DFT results

Formula & Symmetry & System & measured & Theory & Result \\
\hline
Li$_{3}$Ni$_{2}$Mn$_{3}$O$_{8}$ & R-3m & - & - & r2SCAN+rVV10 & volumetric mass density 5.01 g/cm3; ΔE vs. competing phases 79 meV atom⁻¹; cohesive energy 4.90 eV/atom \\
ThAsI & R-3m & - & - & r2SCAN+D4 & volumetric mass density 6.61 g/cm3; ΔE vs. competing phases 141 meV atom⁻¹ \\
YSc$_{2}$UO$_{6}$ & Pmc2$_{1}$ & - & - & r2SCAN+U & enthalpy of formation -3.76 eV/atom \\
KY(CO$_{3}$)$_{2}$ & P-6 & - & - & r2SCANh & calculated VBM–CBM gap 5.53 eV \\
LaAuGa$_{2}$ & Cmcm & - & - & r2SCAN+rVV10 & total magnetic moment per atom 0.00 μ_B/atom \\
Ag$_{2}$PdO$_{4}$ & P4$_{2}$/mmc & without spin polarization & - & DFT-PBE & B$_{0}$ 132 GPa \\
YFeH$_{3}$ & Cmcm & - & - & DFT-PBEsol & volume 8.9 Å3/atom \\
RbCuC2 & P4/mmm & - & - & DFT-HSE06 & total magnetic moment per atom 0.00 μ_B/atom \\
Rb$_{2}$Se & Pnma & - & - & r2SCAN+rVV10 & shear modulus of elasticity 7 GPa; modulus of elasticity 18 GPa \\
MgBeH$_{4}$ & I-4 & - & - & DFT-HSE06 & calculated minimum vertical gap between the valence and conduction bands 6.94 eV; volumetric mass density 0.91 g/cm3 \\
CsNbN$_{2}$ & I-42d & - & - & DFT-PBE & volumetric mass density 4.86 g/cm3; ΔE vs. competing phases -171 meV atom⁻¹; cohesive energy 5.38 eV/atom \\
Rh2O3 & R-3c & - & Rh2O3 (III, Pbca): band gap = 1.2 eV & r2SCAN+U & calculated minimum vertical gap between the valence and conduction bands 1.20 eV \\
LaNi5H6 & P3m1 & - & - & DFT-r2SCAN & volume 8.6 Å3/atom \\
LiCo$_{2}$AsO$_{6}$ & C2/m & - & - & DFT-r2SCAN & volume 10.0 Å3/atom \\
Tl$_{2}$PdCl$_{6}$ & Fm-3m & - & - & DFT-r2SCAN & total magnetic moment per atom 0.00 μ_B/atom \\
BaFeO$_{3}$ & P6$_{3}$mc & - & - & DFT-r2SCAN & enthalpy of formation -2.24 eV/atom \\